{"compound": "Sb2O5", "space_group": "P21/c", "system": "(100)-plane biaxial strain: -0.8%", "measured": "Sb2O5 (phase not stated): band gap = 3.0 eV (anodic passive film on the metal)", "method": "HSE", "computed VBM–CBM gap [eV]": 2.0}